DFT results

| crystal | space group | system | functional | quadrupole coupling eQVzz/h of ²⁷Al [MHz] | net spin on the atom (in its Voronoi cell) [electrons] |
|---|---|---|---|---|---|
| wurtzite aluminium nitride | P63mc | Sc–Si defect pair (Sc_{Al}–Si_{Al}), charge 0, spin 1/2, about C1 symmetry, nucleus: Al with 4 N at 1.86 to 1.91 Å, 5.29 Å from the atom with the most spin | PBEsol on HSE06 geometries | 2.12 | 0.013 |
| α-aluminum(III) oxide | - | Ir substitutional on Al, charge +1, spin 1/2, about C3 symmetry, nucleus: Al with 6 O at 1.81 to 2.07 Å, 2.72 Å from the atom with the most spin | PBEsol on HSE06 geometries | 7.25 | 0.004 |